With DFT-PBE, we obtain for MgCd2ZnTe4 (Cm) (+1% uniaxial strain along [001]) an effective mass of electrons of 0.09 m₀. Calculations on BaSrHf2O6 (Amm2, #38) (biaxial ε∥ = +2%, (001) plane) with DFT (LDA) yield an effective mass of electrons of 0.45 m₀. With GLLB-SC, we obtain for SrGe6N8 (Imm2, #44) (lattice parameters set to SrSi6N8 values) an effective mass of electrons of 1.12 m₀. Calculations on Mg3SeTe2 (P-3m1, #164) with AM05 yield an effective mass of electrons of 0.22 m₀.